DFT results

Q: What does LAK on r2SCAN geometries give for a Zn atom (bonded to 4 O; 3.09 Å from the defect) at interstitial H (charge +1; as a hydroxyl; nearest metals In at 2.6 Å, In at 2.6 Å, Zn at 2.8 Å, In at 2.8 Å and Zn at 3.0 Å) in a-InGaZnO4 (low density, 4.75 g/cc) (remark: such values missed their lab check; a learned potential made the glass)?
A: The zinc-67 quadrupolar coupling C_Q is -17.8 MHz.

Q: What does rev-vdW-DF2//r2SCAN+rVV10 give for the reaction O-[C3H9Si]* + CoCp2 → O-Co(C5H5)* + [C3H9Si]C5H5 (CoCp2 = bis(cyclopentadienyl)cobalt) at a full inhibitor layer of (dimethylamino)trimethylsilane (bound by SiMe3(NMe2) + H* → SiC3H9* + C2H7N; 2.8 per nm²), less one molecule per cell, on amorphous SiO2 with 4.1 OH/nm² (1.45 nm² surface unit cell) (remark: not checked against measurements; a structure isn't fully relaxed; from a constrained structure, not a true saddle; one patch of a glass that a learned potential made; the slab has a lower form)?
A: The transition-state energy relative to the separated reactants is 2.58 eV and the activation barrier from the adsorbed state is 3.26 eV.